Calculated properties

Compound  Space group  System  Theory  Result
Zr2S3  R-3  Hf substituting for Zr (site 2 of 3), 1 in 16  r2SCAN+SOC  electronic density of states near the Fermi level (within about 0.4 eV) 0.413 states/eV per atom
Ni3FeB2  #5  neutral Fe antisite on the Ni site (FeNi) (next to 4 B, 1 Fe and 10 Ni), 36 atoms per supercell  PBEsol  electronic density of states near the Fermi level (within about 0.4 eV) 0.732 states/eV per atom; near-E_F spin polarization -26.85 %; net μ_spin per cell 14.93 Bohr magnetons; largest local spin magnetic moment μ_spin 1.939 Bohr magnetons
Hf5Te8  #12  -  r2SCAN+D3(BJ)-ATM+SOC  electronic density of states near the Fermi level (within about 0.4 eV) 0.458 states/eV per atom
Ni2CoTi2Si4  #156  -  SOGGA  electronic density of states near the Fermi level (within about 0.4 eV) 0.354 states/eV per atom
RhHfSi  #62  neutral missing Rh atom (VRh), 24 atoms per supercell  PBEsol  electronic density of states near the Fermi level (within about 0.4 eV) 0.633 states/eV per atom
CdSe  Fm-3m  Te substituting for Cd, 1 in 16  PBEsol  electronic density of states near the Fermi level (within about 0.4 eV) 0.147 states/eV per atom
WIrO5  #38  neutral missing Ir atom (VIr), 28 atoms per supercell  r²SCAN  electronic density of states near the Fermi level (within about 0.4 eV) 0.255 states/eV per atom
NbCs2Br2I4  #139  neutral Br self-interstitial (Br_i), 36 atoms per supercell  OFR2  electronic density of states near the Fermi level (within about 0.4 eV) 0.726 states/eV per atom
AlAu  #62  Al-site Tl (TlAl), x_Tl = 25%  HSE06  electronic density of states near the Fermi level (within about 0.4 eV) 0.217 states/eV per atom
Fe5Al8  I-43m  Ni substituting for Fe (12-fold site), 1 in 10  HSE06  electronic density of states near the Fermi level (within about 0.4 eV) 0.319 states/eV per atom; near-E_F spin polarization -18.34 %; net μ_spin per cell 18.33 Bohr magnetons; largest local spin magnetic moment μ_spin 2.736 Bohr magnetons
TaMo2TiSi4  #25  -  HSE06  electronic density of states near the Fermi level (within about 0.4 eV) 0.353 states/eV per atom
Sc4GeSe3  #139  neutral missing Se atom (VSe) (site 1 of 2), 32 atoms per supercell  mBEEF  electronic density of states near the Fermi level (within about 0.4 eV) 0.418 states/eV per atom
In2La6O  #225  neutral La antisite on the In site (LaIn), 36 atoms per supercell  r2SCAN+SOC  electronic density of states near the Fermi level (within about 0.4 eV) 1.105 states/eV per atom
Ti6BSb2  #189  -  HSE06  electronic density of states near the Fermi level (within about 0.4 eV) 0.313 states/eV per atom
MoNbZrN3  #164  -  r²SCAN  electronic density of states near the Fermi level (within about 0.4 eV) 0.396 states/eV per atom
Zr3Zn3N  Fd-3m  V substituting for Zr, 1 in 12  HSEsol  electronic density of states near the Fermi level (within about 0.4 eV) 0.469 states/eV per atom
ZrHfCS  #160  neutral missing Hf atom (VHf), 28 atoms per supercell  HISS+SOC  electronic density of states near the Fermi level (within about 0.4 eV) 0.269 states/eV per atom
Zr2V3W  R-3m  -  HISS  electronic density of states near the Fermi level (within about 0.4 eV) 1.171 states/eV per atom
Sc8Se3S4  #12  -  LDA  electronic density of states near the Fermi level (within about 0.4 eV) 0.541 states/eV per atom
IrZrAs  #44  neutral Zr antisite on the As site (ZrAs), 24 atoms per supercell  r²SCAN  electronic density of states near the Fermi level (within about 0.4 eV) 0.438 states/eV per atom
Co3Ti7  #186  neutral H interstitial (H_i), 40 atoms per supercell  PBEsol  electronic density of states near the Fermi level (within about 0.4 eV) 1.220 states/eV per atom
SrRh4Si3  P4/mmm  neutral Si-on-Rh antisite, 32-atom cell  mBEEF  electronic density of states near the Fermi level (within about 0.4 eV) 0.352 states/eV per atom
ordered Zr0.5Ti0.5N  #99  -  rMS-RPBEl  electronic density of states near the Fermi level (within about 0.4 eV) 0.389 states/eV per atom
ordered Zr0.5Ti1.5C  #164  neutral missing Ti atom (VTi), 36 atoms per supercell  rev-vdW-DF2  electronic density of states near the Fermi level (within about 0.4 eV) 0.876 states/eV per atom